DFT results

Q: What does r2SCAN+rVV10 give for Li2TlI2Br (#115)?
A: The first-neighbor distance r(Li–Br) is 2.53 Å, the first-neighbor distance r(Li–I) is 2.75 Å and the first-neighbor distance r(Tl–I) is 3.63 Å.

Task: estimate the r2SCAN+rVV10 result for KCu2RuBr8 (#2).
Answer: first-neighbor distance r(Cu–Br) 2.37 Å, first-neighbor distance r(Ru–Br) 2.44 Å and first-neighbor distance r(K–Br) 3.23 Å

Q: What does r2SCAN+U+rVV10 give for FePdBr4 (#82)?
A: The first-neighbor distance r(Pd–Br) is 2.46 Å and the first-neighbor distance r(Fe–Br) is 2.48 Å.

Q: What does r2SCAN+rVV10 give for C13H11BrN2O (#2)?
A: The first-neighbor distance r(H–O) is 1.02 Å, the first-neighbor distance r(C–H) is 1.08 Å, the first-neighbor distance r(C–N) is 1.28 Å, the first-neighbor distance r(C–O) is 1.34 Å, the minimum C–C interatomic distance is 1.38 Å and the first-neighbor distance r(C–Br) is 1.90 Å.

Task: estimate the r2SCAN+U result for MnRhPuO6 (#15).
Answer: first-neighbor distance r(Mn–O) 1.92 Å, first-neighbor distance r(Rh–O) 2.00 Å and first-neighbor distance r(Pu–O) 2.03 Å

Q: What does r2SCAN meta-GGA give for TiFeCuSn (#216)?
A: The first-neighbor distance r(Fe–Sn) is 2.68 Å, the first-neighbor distance r(Ti–Cu) is 2.68 Å and the first-neighbor distance r(Ti–Fe) is 2.68 Å.

Q: What does r2SCAN+U give for Rb2TlNi2F7 (#139)?
A: The first-neighbor distance r(Ni–F) is 2.00 Å, the first-neighbor distance r(Rb–F) is 2.85 Å and the first-neighbor distance r(Tl–F) is 2.89 Å.

Q: What does r2SCAN meta-GGA give for Na2AgNbS4 (#121)?
A: The first-neighbor distance r(Nb–S) is 2.30 Å, the first-neighbor distance r(Ag–S) is 2.63 Å and the first-neighbor distance r(Na–S) is 3.01 Å.